First-principles data

When an I atom (bonded to Si) of intact adsorbed SiI4 on amorphous Al2O3 with 7.2 OH per nm² (coverage 0.90 per nm²) is calculated with HSE06 ΔSCF on r2SCAN+rVV10 geometries (remark: its lab check passed, but had no case like this; one small patch, and a learned potential made the glass; the surface is metastable, as it has a lower form; at best metastable, as a reacted form is lower), the core-level I 3d5/2 binding energy (from the vacuum level of the adsorbate-free surface, calibrated to one measured line) is 623.48 eV. We ran PBEsol ΔSCF on r2SCAN+rVV10 geometries on an I atom (bonded to Hf, and to 3 Mo of the surface; one of 3 alike) of intact adsorbed HfI4 on uncovered (110) face of molybdenum (coverage 0.89 per nm²) (remark: its lab check passed, but had no case like this; partly dissociated, with a bond stretched by over 18%) and found that its core-level I 3d5/2 binding energy (from the Fermi level, calibrated to one measured line) is 620.54 eV. When an I atom (in H2ISi; bonded to Si; accepting an H bond from O) of the adsorbed product of the step O-H* + SiH2I2 → O-SiH2I* + HI on hydroxylated α-cristobalite SiO2(101) (single silanols, 4.9 OH/nm²) (coverage 0.61 per nm²) is calculated with PBEsol ΔSCF on r2SCAN+rVV10 geometries (remark: its lab check passed, but had no case like this; the product may have lower forms), the core-level I 3d5/2 binding energy (from the vacuum level of the adsorbate-free surface, calibrated to one measured line) is 626.24 eV.